First-principles data

Q: What does PBEsol give for MnPdNi2 [No. 47] (fixed MnFeNi2 cell)?
A: The mean nearest-neighbour distance is 2.414 angstrom and the average distance from the Pd site to its 12 nearest neighbors is 2.503 angstrom.

Task: estimate the PBE result for Hf3SiO8 [No. 12] (biaxial ε∥ = -1%, (010) plane).
Answer: maximum first-shell bond length around oxygen 2.112 angstrom and ε⊥ (normal to the (010) plane) 0.623 %

Task: estimate the MACE-MPA-0 (machine-learned potential) result for Ni3Sn2Sb2 [No. 8] (biaxial ε∥ = -1.5%, (001) plane).
Answer: cell volume per atom 18.3 Å³/atom

Q: What does LDA give for Pb3In2S6 [No. 156]?
A: The cell volume per atom is 27.3 Å³/atom.